| Crystal | Space group | System | Method | Remark | Result |
|---|---|---|---|---|---|
| C10H10O2S2 | C2/c | (010) in-plane biaxial strain of +1.5% | r2SCAN+rVV10 | - | average electron effective mass 2.33 m0 |
| YbNi2As2 | I4/mmm | - | r2SCAN | doubtful | cell length c 9.904 Å |
| NaAgTa2N4 | P1 | at a pressure of 4 GPa | HSE06 | - | calculated smallest direct gap 2.871 eV |
| Cd3ZnS3Se | P4/mmm | - | MS2 | doubtful: it includes the strain energy of another functional's geometry | E_form -0.5 eV per atom |
| CaZrN2 | I41/amd | - | PBEsol | - | density ρ 5.128 g/cm³; mean nearest-neighbour (NN) spacing 2.233 Å; length of lattice vector a 4.659 Å; cell length c 9.509 Å; Ca-site bond length averaged over the 6 nearest neighbours 2.409 Å |
| CsCoC4O4 | I-4 | (001) in-plane biaxial strain of -1.5% | r2SCAN | - | V/N 18 Å^3/atom |
| BaSrCuAsO | P-1 | - | r2SCAN+D4 | doubtful: a label or description may not fit the structure that was computed | calculated energy band gap 0.8 eV |
| Ca4SeTe3 | Cmmm | - | LDA | - | E_form -1.9 eV per atom |
| ScTaP2 | P4/mmm | - | OFR2 | - | E_form -1.0 eV per atom |
| HfZrTi2Nb4Ge4 | Amm2 | at a pressure of 16 GPa | PET-OMAD-S (machine-learned potential) | - | V/N 16 Å^3/atom |
| Cs3SO4F | P-43m | - | PBEsol | - | isotropic Poisson ratio (VRH) 0.303; polycrystalline P-wave velocity 3.194 km/s; speed of sound (shear waves, polycrystal) 1.697 km/s; elastic-constant Debye temperature TD 199.5 K |
| BaCuTiH6 | F-43m | -1% uniaxial strain along [111] | PBEsol | - | length of lattice vector a 7.554 Å; density ρ 3.926 g/cm³; mean nearest-neighbour (NN) spacing 1.933 Å; minimum first-shell coordination distance d_min of H 1.813 Å; largest H–ligand distance in the first coordination shell 1.959 Å; average Poisson strain 0.538 % |
| NaC | I41/acd | - | evGW0@r2SCAN | - | calculated smallest direct gap 6.407 eV |
| SrMgPd2Hg | I-4m2 | - | r2SCAN+SOC | - | near-Fermi-level density of states (DOS, window half-width ≈ 0.2 eV) 0.358 states/eV per atom |
| Sr4Al5La | P4/mmm | - | r2SCAN | - | E_form -0.2 eV per atom |
| Au5Zn | P-62m | - | TPSS | - | near-Fermi-level density of states (DOS, window half-width ≈ 0.2 eV) 0.279 states/eV per atom |
| quaternary Heusler MnFeCoGa | F-43m | (001) in-plane biaxial strain of +0.75% | r2SCAN | - | density ρ 8.338 g/cm³; mean nearest-neighbour (NN) spacing 2.493 Å; minimum first-shell coordination distance d_min of Mn 2.493 Å; largest Mn–ligand distance in the first coordination shell 2.493 Å; out-of-plane strain ε⊥ for the (001) orientation -2.461 % |
| C18H14N2O2Te2 | P21/c | - | r2SCAN+D3(BJ) | - | polycrystalline shear modulus in the Voigt-Reuss-Hill approximation 5.32 GPa; polycrystalline Young's modulus (Hill) 14.12 GPa; isotropic Poisson ratio (VRH) 0.328 |
| Cd3S2Te | Cm | +4.5% biaxial strain parallel to (001), zero out-of-plane strain | HSE06 | - | calculated energy band gap 1.3 eV |
| Pd3Al | P63/mmc | - | HISS | - | min. optical phonon freq. at Γ (imag. as negative) -86.06 cm^-1 |
| RuNi2AlC | P4/mmm | - | LDA | - | near-Fermi-level density of states (DOS, window half-width ≈ 0.2 eV) 0.480 states/eV per atom |
| Pd3Ag2Bi | Cmmm | - | revTPSS | doubtful: it includes the strain energy of another functional's geometry | E_form -0.2 eV per atom |
| Ti3TaC3 | Cmcm | - | PBEsol | - | bulk modulus B 239 GPa |
| Co3AgAl4 | Im-3m | - | PBEsol+DMFT | - | maximum long-time d-shell magnetic moment in the paramagnetic phase 0.314 Bohr magnetons; max. instantaneous d moment 1.352 Bohr magnetons; quasiparticle mass renormalisation 1.634 |